compound & symmetry & method & result \\
\hline
RaGa2SiS6 & P1 & HSE06 & calculated lowest direct bandgap 4.12 eV; calculated E$_g$^SOC 3.99 eV; calculated minimum vertical band gap in the presence of SOC 4.12 eV \\
Fe$_2$TlRbI$_8$ & No. 12 & HSE06 & calculated lowest direct bandgap 2.19 eV; calculated E$_g$^SOC 1.99 eV \\
C$_{12}$H$_{12}$N$_2$Te$_2$ & No. 2 & HSE06 & calculated lowest direct bandgap 2.14 eV; calculated E$_g$^SOC 2.12 eV; calculated minimum vertical band gap in the presence of SOC 2.12 eV \\
Hg7P6Br4 & P21/c & r2SCAN & calculated lowest direct bandgap 1.88 eV; calculated E$_g$^SOC 1.93 eV \\
KS$_3$ & No. 14 & HSE06 & calculated lowest direct bandgap 2.75 eV; calculated E$_g$^SOC 2.56 eV \\
AlEuH$_5$ & No. 19 & r2SCAN & calculated lowest direct bandgap 0.65 eV \\
Au$_2$LaO$_4$ & No. 15 & HSE06 & calculated lowest direct bandgap 1.92 eV; calculated E$_g$^SOC 1.83 eV \\
MnNa$_4$N$_3$ & No. 15 & r2SCAN & calculated lowest direct bandgap 1.73 eV \\
Tl2RhF5 & C2/c & HSE06 & calculated lowest direct bandgap 2.94 eV; calculated E$_g$^SOC 2.93 eV; calculated minimum vertical band gap in the presence of SOC 2.93 eV \\
β-Zn2V2O7 & C2/m & GW (G0W0@r2SCAN) & calculated lowest direct bandgap 4.07 eV; Z$_{VBM}$ 0.73; quasiparticle weight at the conduction band minimum 0.73; calculated E$_g$^SOC 3.79 eV; calculated minimum vertical band gap in the presence of SOC 4.07 eV \\
In$_4$Ba$_3$O$_9$ & No. 155 & GW (G0W0@r2SCAN) & calculated lowest direct bandgap 3.43 eV; Z$_{VBM}$ 0.76; quasiparticle weight at the conduction band minimum 0.83; calculated E$_g$^SOC 3.41 eV; calculated minimum vertical band gap in the presence of SOC 3.42 eV \\
Al$_2$Mg$_3$Se$_6$ & No. 146 & HSE06 & calculated lowest direct bandgap 3.19 eV; calculated E$_g$^SOC 3.13 eV \\